Simulation summary

## indium(III) phosphate (InPO4) in Pnma, No. 62, -1.2% strain applied along the [010] axis
r²SCAN results
lattice constant a: 8.957 Å
lattice constant b: 6.844 Å
lattice constant c: 4.840 Å
density: 4.697 g/cm³
mean distance to the nearest neighbour: 1.621 Å
shortest distance from In to its first shell of neighbours: 2.064 Å
observed: unstrained InPO4 (orthorhombic, Cmcm): density 4.9 g/cm³ (298 K)

## CaZrPd4Bi2 in R-3m, +1% biaxial strain in the (0001) plane
PBEsol results
lattice constant a: 4.816 Å
lattice constant c: 23.75 Å
density: 10.18 g/cm³
mean distance to the nearest neighbour: 2.774 Å
shortest distance from Bi to its first shell of neighbours: 2.792 Å
longest distance from Bi to its first shell of neighbours: 3.466 Å

## Si3C2Ge in I-4m2
LDA results
lattice constant a: 3.315 Å
lattice constant c: 14.56 Å
density: 3.753 g/cm³
mean distance to the nearest neighbour: 2.000 Å

## Cu5Zn in P-3m1, No. 164, biaxially strained by -1.2% in the (11-20) plane
PBEsol results
lattice constant a: 2.538 Å
lattice constant c: 12.30 Å
density: 9.164 g/cm³
mean distance to the nearest neighbour: 2.501 Å
shortest distance from Zn to its first shell of neighbours: 2.538 Å
longest distance from Zn to its first shell of neighbours: 2.586 Å

## Ba2TiSnO6 in P4mm, -1% biaxial strain in the (001) plane
PBE results
lattice constant a: 5.724 Å
lattice constant c: 4.256 Å
density: 6.397 g/cm³
mean distance to the nearest neighbour: 2.146 Å
shortest distance from Ba to its first shell of neighbours: 2.863 Å
longest distance from Ba to its first shell of neighbours: 2.996 Å

## bismuth(III) telluride (Bi2Te3) in R-3m, No. 166
PBE+D3(BJ) results
lattice constant a: 4.386 Å
lattice constant c: 30.27 Å
density: 7.910 g/cm³
mean distance to the nearest neighbour: 3.104 Å
observed: a = 4.38, c = 30.5 Å (rhombohedral), density 7.862 g/cm³ (tellurobismuthite, Bi2Te2S type, 298 K, X-ray diffraction)

## Ti4H5 in P-42m, +1.5% biaxial strain in the (001) plane
PBE results
lattice constant a: 4.304 Å
lattice constant c: 4.472 Å
density: 3.939 g/cm³
mean distance to the nearest neighbour: 1.889 Å
shortest distance from Ti to its first shell of neighbours: 1.879 Å
longest distance from Ti to its first shell of neighbours: 1.932 Å

## zirconium thallium carbide (Zr2TlC) in P63/mmc, No. 194, biaxially strained by +3% in the (11-20) plane
PBEsol results
lattice constant a: 3.405 Å
lattice constant c: 15.31 Å
density: 8.808 g/cm³
mean distance to the nearest neighbour: 2.525 Å
shortest distance from C to its first shell of neighbours: 2.285 Å
longest distance from C to its first shell of neighbours: 2.334 Å
observed: unstrained Zr2TlC (Cr2AlC type (H-phase), P63/mmc): a = 3.36, c = 14.79 Å; unstrained Zr2TlC (M2AX (211 MAX phase), P63/mmc): density 9.17 g/cm³ (theoretical density from lattice parameters)

## NbCu2 in P6422, No. 181, at 4.5 GPa
PBE results
lattice constant a: 4.574 Å
lattice constant c: 6.959 Å
density: 8.693 g/cm³
mean distance to the nearest neighbour: 2.573 Å
shortest distance from Nb to its first shell of neighbours: 2.618 Å
longest distance from Nb to its first shell of neighbours: 2.685 Å

## WCo3PtNi3 in P-4m2, No. 115, +1% strain applied along the [110] axis
r²SCAN results
lattice constant a: 3.670 Å
lattice constant c: 7.078 Å
density: 12.75 g/cm³
mean distance to the nearest neighbour: 2.536 Å
shortest distance from W to its first shell of neighbours: 2.523 Å
longest distance from W to its first shell of neighbours: 2.607 Å

## K2SbNbO6 in P4/mmm, No. 123
PBEsol results
lattice constant a: 3.986 Å
lattice constant c: 7.937 Å
density: 5.121 g/cm³
mean distance to the nearest neighbour: 2.152 Å
shortest distance from O to its first shell of neighbours: 1.979 Å
longest distance from O to its first shell of neighbours: 1.993 Å

## La2FeAlO6 in P4/mmm, No. 123
PBEsol results
lattice constant a: 3.773 Å
lattice constant c: 7.614 Å
density: 6.994 g/cm³
mean distance to the nearest neighbour: 2.041 Å

## Ni3Cu3Sn2 in Pm
PBEsol results
lattice constant a: 4.603 Å
lattice constant b: 4.254 Å
lattice constant c: 5.325 Å
density: 9.623 g/cm³
mean distance to the nearest neighbour: 2.561 Å
β of the conventional cell: 90.06 °

## HfSn3O8 in I-42m, No. 121
r²SCAN results
lattice constant a: 5.042 Å
lattice constant c: 10.71 Å
density: 8.080 g/cm³
mean distance to the nearest neighbour: 2.016 Å
shortest distance from Sn to its first shell of neighbours: 1.978 Å
longest distance from Sn to its first shell of neighbours: 2.037 Å

## Y2Mn5Fe6Co6 in R-3m
PBE results
lattice constant a: 8.312 Å
lattice constant c: 12.19 Å

## Au2CuInSn4 in P2/m, No. 10, +0.75% strain applied along the [100] axis
r²SCAN results
lattice constant a: 5.548 Å
lattice constant b: 4.328 Å
lattice constant c: 7.933 Å
density: 9.198 g/cm³
mean distance to the nearest neighbour: 2.757 Å
shortest distance from In to its first shell of neighbours: 2.774 Å